{"compound": "isolated neutral Ca–In diatomic system", "system": "lowest electronic state found", "method": "scalar-relativistic r2SCAN", "energy of the next electron configuration found above the lowest (1 Å apart) [eV]": 0.53, "energy of the next electron configuration found above the lowest (1.1 Å apart) [eV]": 0.35, "energy of the next electron configuration found above the lowest (1.2 Å apart) [eV]": 0.11, "energy of the next electron configuration found above the lowest (1.3 Å apart) [eV]": 0.04, "energy of the next electron configuration found above the lowest (1.4 Å apart) [eV]": 0.06, "energy of the next electron configuration found above the lowest (1.5 Å apart) [eV]": 0.04}